DFT results

When a pair made of zirconium on the aluminum site and lanthanum on the aluminum site (Zr_Al–La_Al) in α-aluminum(III) oxide (most stable geometry for each charge state) is calculated with HSE06 (remark: the supercell may bias an open shell's anisotropy; not checked against measurements), the (+1/0) charge transition level above the VBM at -1.5% hydrostatic volume change is 6.199 eV, the (+1/0) charge transition level above the VBM at +1.5% hydrostatic volume change is 6.101 eV, the defect level E(+1/0) − Ev, (001) biaxial strain of -2% is 6.287 eV, the defect level E(+1/0) − Ev, (001) biaxial strain of +2% is 5.786 eV, the CTL (+1/0) from the valence band edge at -1% strain, [100] uniaxial loading, most favourable orientation is 6.172 eV and the CTL (+1/0) from the valence band edge at +1% strain, [100] uniaxial loading, most favourable orientation is 6.085 eV.